1. LaMnO6Sb (space group P312, No. 149), -1% biaxial strain in the (10-10) plane: r2SCAN largest atomic spin magnetic moment 2.638 μB, strain energy Es 1.940 meV per atom, average in-plane stress (tensile positive) -2.365 GPa
2. La2MnO4 (space group I4/mmm, No. 139), at 16 GPa: AM05+U largest atomic spin magnetic moment 2.936 μB
3. Cr2P2O7 (space group C2/m): LDA (remark: not the ground state) largest atomic spin magnetic moment 3.979 μB
4. F6GaInMn (space group P312, No. 149), +1.5% biaxial strain in the (0001) plane: r2SCAN largest atomic spin magnetic moment 4.451 μB, strain energy Es 2.089 meV per atom, average in-plane stress (tensile positive) 1.358 GPa
5. Ba3NiO4 (space group R-3c, No. 167), +2.4% uniaxial strain along [11-20], other dimensions held: r2SCAN largest atomic spin magnetic moment 1.380 μB, uniaxial stress (tension positive) 3.060 GPa
6. Mg3O4V (space group P2/c, No. 13): PBEsol largest atomic spin magnetic moment 2.012 μB
7. BrCoF (space group P21/m, No. 11): BEEF-vdW largest atomic spin magnetic moment 2.594 μB
8. FeKLu2Se6 (space group R-3, No. 148): HISS largest atomic spin magnetic moment 3.596 μB
9. Na2MnSnS4 (space group I-4), +1% biaxial strain in the (001) plane: PBE0 largest atomic spin magnetic moment 4.468 μB
10. CaNi4S2O6 (space group P-3m1): HSE03 largest atomic spin magnetic moment 0.943 μB
11. CsNdO2 (space group R-3m, No. 166), at 4 GPa: r2SCAN largest atomic spin magnetic moment 2.906 μB
12. iron dioxide (space group P42nm, No. 102), +0.8% uniaxial strain along [100]: PBE0 largest atomic spin magnetic moment 1.877 μB
13. CrO7P2Zn (space group P1, No. 1): PBEsol+SOC largest atomic spin magnetic moment 3.633 μB, maximum magnitude of the site-projected orbital moment 0.024 μB
14. Cr2O6SbSc (space group R3, No. 146): LDA (remark: not the ground state) largest atomic spin magnetic moment 2.983 μB
15. InGaAlVAs4 (space group Pm), +0.8% uniaxial strain along [100]: HSE06 largest atomic spin magnetic moment 1.980 μB, strain energy Es 0.416 meV per atom, uniaxial stress (tension positive) 0.685 GPa
16. K2AuCoO4 (space group Pm): r²SCAN+rVV10 largest atomic spin magnetic moment 1.620 μB